Simulation summary

Crystal, Space group, Case, Method, Result
MgCdHg2Se4, P-1, -, PET-MAD-S 1.6 (machine-learned potential), average volume per atom 27.2 Å³/atom
Cu₄GeS₈SiZn₂, "C2, #5", +1% uniaxial strain along [010], DFT (PBEsol), theoretical direct band gap 0.908 eV
CaReF6, R-3m, -, r2SCAN meta-GGA, largest single-site spin moment (m_max) 1.754 μ_B
Mn₂U, "Cmcm, #63", -, DFT-LDA, D(E) averaged from about 0.4 eV below to about 0.4 eV above E_F 1.564 states/eV per atom